r2SCAN+SOC run on orthorhombic Y3BSe6 (Cmc21) finished: energy separation of the spin-split valence bands = 0.00 meV, VB spin-splitting coefficient α = 0.06 eV Å, CB spin splitting = 0.00 meV
r2SCAN+SOC run on triclinic C19H30I2N5Rh (P1) finished: energy separation of the spin-split valence bands = 16 meV, VB spin-splitting coefficient α = 0.11 eV Å, CB spin splitting = 13 meV, CB spin-splitting coefficient α = 0.06 eV Å